Calculated properties

When a layer of atomic N on the Al/Ni-terminated NiAl(110) surface (5.7 N atoms/nm²) is calculated with RPBE on rescaled rev-vdW-DF2 geometries (remark: the same calculation in rev-vdW-DF2 missed its lab check on pure metals), the mean adsorption energy per N atom (N taken from gaseous NH3 minus 3/2 H2, negative if exothermic) is 1.07 eV.